Simulation summary

r²SCAN+rVV10 predicts that rhombohedral TiGeO<sub>3</sub> in #148 has a shear modulus μ of 29 GPa and an elastic modulus (E) of 73 GPa. r²SCAN+rVV10 gives trigonal Sc<sub>3</sub>Ni<sub>5</sub>Cu<sub>7</sub>Cd<sub>3</sub> in #156 a bulk modulus K of 144 GPa. r²SCAN predicts that orthorhombic MgBeO<sub>2</sub> in #33 has a theoretical E<sub>g</sub> of 5.57 eV. PBEsol+DMFT at 600 K with a fixed double counting, paramagnetic predicts that tetragonal TaMoFe<sub>4</sub>GaGe in #123 (double counting: fixed, bands: pbesol, kelvin: 600) has a DMFT bandgap E<sub>g</sub> in the PM phase of 0.0 eV, a mass renormalisation factor within DMFT of 2.21, a linear specific-heat coefficient γ (DMFT, per f.u.) of 59.8 mJ/(mol K²), a largest long-lived local moment along one axis in paramagnetic DMFT of 0.73 μB and a largest single-axis instantaneous local moment from dynamical mean-field theory of 1.84 μB.